Simulation summary

compound	space group	case	theory	remark	result
YSc₂AlO₆	R3	-	LDA	doubtful	harmonic mean of the directional hole effective masses 2.262 mₑ
β-GaS	P63/mmc	sheet, 2 layers	r2SCAN+D3(BJ)	doubtful	harmonic mean of the directional hole effective masses 4.284 mₑ
SnGe2N4	P21/m	-	LDA	doubtful	harmonic mean of the directional hole effective masses 1.688 mₑ
Ga₃Al₂PAs₄	R3m	-	PBE+D3(BJ)	-	harmonic mean of the directional hole effective masses 0.149 mₑ
ordered InSe₀.₇₅S₀.₂₅	Pmn2₁	sheet, 2L	r2SCAN+D4	-	harmonic mean of the directional hole effective masses 2.688 mₑ
ordered BaSe₀.₂₅S₁.₇₅	P1	-	LDA	-	harmonic mean of the directional hole effective masses 1.296 mₑ; shear modulus (VRH average) 13.36 GPa; Young's modulus (Voigt–Reuss–Hill average) 36.43 GPa; maximum zone-centre vibrational frequency of the computational cell 465.1 cm^-1; BaSe₂–BaS₂ mixing energy (C2/c endmembers as reference) 5.810 meV/atom; Poisson's ratio νH in the Hill approximation 0.363
Be₃Zn₃S₄Se₂	Cm	-	PBEsol	-	harmonic mean of the directional hole effective masses 0.402 mₑ
CSi₁₁	C2	-	LDA	doubtful: it relaxed to a cell whose proportions differ from the given one's by over 8%	harmonic mean of the directional hole effective masses 0.242 mₑ
ordered MgI₁.₇₅Br₀.₂₅	P3m1	-	PBE+D3(BJ)	-	harmonic mean of the directional hole effective masses 0.694 mₑ; shear modulus (VRH average) 10.48 GPa; Young's modulus (Voigt–Reuss–Hill average) 26.23 GPa; maximum zone-centre vibrational frequency of the computational cell 271.0 cm^-1; MgBr₂–MgI₂ mixing energy (P-3m1 endmembers as reference) 6.115 meV/atom; Poisson's ratio νH in the Hill approximation 0.251
CsRbCd₂F₆	Fm-3m	-	PBE+SOC	doubtful	harmonic mean of the directional hole effective masses 0.998 mₑ
ordered WS₀.₅Se₁.₅	Pmc2₁	sheet, layer count 1	optB88-vdW	-	harmonic mean of the directional hole effective masses 0.444 mₑ
Ti₂Pt₂GeSi	R3m	-	PBE	-	harmonic mean of the directional hole effective masses 0.704 mₑ